LiB(OH)4 [Pbca] was studied in DFT-r2SCAN, where its bulk modulus equals 41 GPa. Within DFT-r2SCAN, Ba2Bi2O5 [P21/c] is found to have a bulk modulus of 48 GPa. Al₂ScY [P4/mmm, #123] was studied in DFT-r2SCAN, where its bulk modulus equals 73 GPa. Within DFT-r2SCAN, TaCu₂Ge [P4/mmm, #123] is found to have a bulk modulus of 177 GPa.